At the r2SCAN meta-GGA level, Ti3ZnO (space group Cmcm) shows a plasma energy ħω_p of 3.4 eV, a v_F,rms of 0.31 ×10⁶ m/s, a total DOS at the Fermi level (both spins) of 0.60 per eV per atom, an electron-phonon interaction constant λ_el-ph of 0.41, a transport e-ph coupling strength (λ_tr) of 0.47 and a λ_tr-weighted median phonon energy of 26 meV.
At the PBEsol + spin-orbit coupling level, Y₂BiSb (space group R-3m) shows a plasma energy ħω_p of 2.7 eV, a v_F,rms of 0.69 ×10⁶ m/s, a total DOS at the Fermi level (both spins) of 0.17 per eV per atom, an electron-phonon interaction constant λ_el-ph of 0.13, a transport e-ph coupling strength (λ_tr) of 0.14 and a λ_tr-weighted median phonon energy of 19 meV.
At the r2SCAN meta-GGA level, Dy₂Al₃Si₂ (space group C2/m) shows a plasma energy ħω_p of 4.3 eV, a v_F,rms of 0.72 ×10⁶ m/s, a logarithmic average phonon frequency ω_log of 22 meV, a root-mean-square phonon energy ħω_2 weighted by electron–phonon coupling of 27 meV, a product λ⟨ω²⟩ of electron-phonon coupling strength and mean-square phonon energy of 210 meV² and a λ-weighted median phonon energy of 24 meV.
According to r2SCAN meta-GGA, Sc₃MgZn₄ (space group I4/mmm) has a plasma frequency along the a axis of 3.4 eV and a c-axis plasma frequency of 3.6 eV.
According to r2SCAN meta-GGA, Y2RhIrAl (space group Imm2) has a plasma energy ħω_p of 3.5 eV, a v_F,rms of 0.44 ×10⁶ m/s, a logarithmic average phonon frequency ω_log of 13 meV, a root-mean-square phonon energy ħω_2 weighted by electron–phonon coupling of 16 meV, a product λ⟨ω²⟩ of electron-phonon coupling strength and mean-square phonon energy of 140 meV² and a λ-weighted median phonon energy of 13 meV.
According to PBEsol + spin-orbit coupling, TiW₇ (space group Im-3m) has a plasma energy ħω_p of 5.5 eV, a v_F,rms of 0.71 ×10⁶ m/s, a logarithmic average phonon frequency ω_log of 20 meV, a root-mean-square phonon energy ħω_2 weighted by electron–phonon coupling of 22 meV, a product λ⟨ω²⟩ of electron-phonon coupling strength and mean-square phonon energy of 85 meV² and a λ-weighted median phonon energy of 20 meV.
According to r2SCAN meta-GGA, DyCuAl (space group P-62m) has a plasma energy ħω_p of 3.8 eV, a v_F,rms of 0.42 ×10⁶ m/s, a total DOS at the Fermi level (both spins) of 0.61 per eV per atom, an electron-phonon interaction constant λ_el-ph of 0.44, a transport e-ph coupling strength (λ_tr) of 0.47 and a λ_tr-weighted median phonon energy of 12 meV.
According to r2SCAN meta-GGA, Hf₃C₂N (space group P-3m1) has a plasma frequency along the a axis of 6.0 eV and a c-axis plasma frequency of 4.3 eV.
At the r2SCAN meta-GGA level, D023 hafnium trialuminide shows a plasma energy ħω_p of 4.7 eV, a v_F,rms of 0.73 ×10⁶ m/s, a total DOS at the Fermi level (both spins) of 0.26 per eV per atom, an electron-phonon interaction constant λ_el-ph of 0.23, a transport e-ph coupling strength (λ_tr) of 0.23 and a λ_tr-weighted median phonon energy of 26 meV.
At the r2SCAN meta-GGA level, fluorite-type PtGa2 (space group Fm-3m) shows a plasma energy ħω_p of 8.5 eV, a v_F,rms of 1.16 ×10⁶ m/s, a logarithmic average phonon frequency ω_log of 8.9 meV, a root-mean-square phonon energy ħω_2 weighted by electron–phonon coupling of 13 meV, a product λ⟨ω²⟩ of electron-phonon coupling strength and mean-square phonon energy of 120 meV² and a λ-weighted median phonon energy of 7.4 meV.
According to PBEsol + spin-orbit coupling, Pd2Sn (space group Pnma) has a plasma energy ħω_p of 4.7 eV, a v_F,rms of 0.60 ×10⁶ m/s, a total DOS at the Fermi level (both spins) of 0.39 per eV per atom, an electron-phonon interaction constant λ_el-ph of 0.35, a transport e-ph coupling strength (λ_tr) of 0.37 and a λ_tr-weighted median phonon energy of 9.4 meV.
According to r2SCAN meta-GGA, Pd₈In₂S (space group P4/mmm) has a plasma energy ħω_p of 3.0 eV, a v_F,rms of 0.43 ×10⁶ m/s, a total DOS at the Fermi level (both spins) of 0.31 per eV per atom, an electron-phonon interaction constant λ_el-ph of 0.23, a transport e-ph coupling strength (λ_tr) of 0.23 and a λ_tr-weighted median phonon energy of 14 meV.